1. tetragonal AlAuAg<sub>2</sub> (I4/mmm): r²SCAN ΔH<sub>f</sub> -0.1 eV per atom
2. orthorhombic CaP<sub>6</sub>N<sub>12</sub>H<sub>4</sub> (Cmce): r2SCAN shifted to the HSE06 gap static refractive index n(0) 1.90, ion-clamped dielectric constant 3.60, index of refraction n for 589 nm light 1.92, double refraction at long wavelengths 0.030, optical birefringence at 589 nm 0.035, Abbe's number 49
3. tetragonal ZnPd<sub>7</sub>Sr<sub>2</sub>P<sub>3</sub> (I-4m2): r²SCAN absorptive part of the interband relative permittivity at 0.5 eV 42, absorptive part of the interband relative permittivity at 0.75 eV 37, absorptive part of the interband relative permittivity at 1 eV 53, absorptive part of the interband relative permittivity at 1.25 eV 29, absorptive part of the interband relative permittivity at 1.5 eV 18, absorptive part of the interband relative permittivity at 2 eV 16
4. rhombohedral GaPdMgSr (R3m): r²SCAN J<sub>s</sub> 0.022 T, spin polarization at the Fermi level -40 %
5. monoclinic NbYbEu<sub>2</sub>O<sub>6</sub> (P2<sub>1</sub>/c): HSE calculated lowest direct bandgap 1.20 eV
6. orthorhombic ZrAt<sub>2</sub>Cl (Cmcm): r2SCAN+rVV10 absorptive part of the interband relative permittivity at 3 eV 6.3, absorptive part of the interband relative permittivity at 5 eV 5.7
7. triclinic W<sub>3</sub>V<sub>5</sub>O<sub>20</sub> (P1): HSE calculated energy gap 1.8 eV
8. tetragonal Ni<sub>3</sub>MgLa<sub>2</sub>As<sub>4</sub> (P-4m2): r²SCAN resistivity–mean free path product along the worst axis 37.4 ×10⁻¹⁶ Ω m²
9. hexagonal RaZnCO<sub>3</sub>F<sub>2</sub> (P6<sub>3</sub>/m): r²SCAN ΔE(VB1–VB2) 0.00 eV
10. SrPt4Ge2 (P42/mnm): r²SCAN reflectance at a wavelength of 450 nm 50 %, reflectance at a wavelength of 550 nm 59 %, reflectance at a wavelength of 633 nm 58 %, reflectance at a wavelength of 650 nm 58 %
11. monoclinic V<sub>3</sub>Ta<sub>2</sub>P<sub>2</sub> (C2/m): r²SCAN mean Bader effective charge Q<sub>B</sub> of Ta 0.79 e, mean Bader effective charge Q<sub>B</sub> of V 0.67 e, mean Bader effective charge Q<sub>B</sub> of P -1.79 e
12. monoclinic C<sub>2</sub>H<sub>4</sub>CdCl<sub>2</sub>N<sub>4</sub> (P2<sub>1</sub>/c): r2SCAN+rVV10 mean Bader effective charge Q<sub>B</sub> of Cd 1.27 e, mean Bader effective charge Q<sub>B</sub> of C 1.79 e, mean Bader effective charge Q<sub>B</sub> of N -1.37 e, mean Bader effective charge Q<sub>B</sub> of H 0.49 e, mean Bader effective charge Q<sub>B</sub> of Cl -0.67 e
13. rhombohedral InCuRh<sub>2</sub>Sc<sub>4</sub> (R-3m): r²SCAN real part of the dielectric function at 633 nm -0.39, ε<sub>2</sub> at 633 nm 6.6
14. monoclinic ZrNi<sub>2</sub>Sr<sub>2</sub>S<sub>5</sub> (C2/m): HSE maximum absolute site-projected moment within Ni spheres 0.91 μ_B
15. monoclinic TiGa<sub>2</sub>F<sub>8</sub> (C2/m): HSE calculated lowest direct bandgap 3.18 eV, calculated electronic band gap E<sub>g</sub> with SOC included 3.18 eV
16. K2MnVF6 (Fm-3m): r2SCAN+U NN V–F separation 2.07 angstrom, NN Mn–F separation 2.09 angstrom, NN K–F separation 2.94 angstrom